First-principles data

We ran r2SCAN meta-GGA on a boron dopant on a magnesium site adjacent to a boron dopant on a magnesium site in magnesium monoxide (charge 0, C2 symmetry, local vibrational mode: the 2nd highest of 6, shared by the defect's B and B) (remark: the structure may be metastable in r2SCAN) and found that its tilt of the oscillation direction away from ⟨100⟩ for the other B atom of the defect complex is 19 deg.